First-principles data

Calculations on the recoil ejection of N from the surface of free monolayer of h-BN (kick 25° from the outward normal at a random open azimuth to the N atom, which has 3 N-B bonds to the surface and is outermost, 4.06 nm² cell at 0 K, one trajectory after a recoil of 20.71 eV) with r²SCAN molecular dynamics yield an outward normal displacement of N at t = 3.8 fs of 0.57 Å, an outward normal displacement of N at t = 7.41 fs of 1.08 Å, an outward normal displacement of N at t = 10.92 fs of 1.51 Å, an outward normal displacement of N at t = 16.1 fs of 2.02 Å, an outward normal displacement of N at t = 22.26 fs of 2.53 Å and an outward normal displacement of N at t = 29.6 fs of 3.02 Å.